## InP, (110) film, about 8 Å thick, with N for the outermost P
DFT-PBE results
ionization potential: 4.83 eV

## Ge2BiSb3Te8 (Pm), isolated sheet, 1 layer thick
rSCAN results
remark: doubtful
ionization potential: 5.36 eV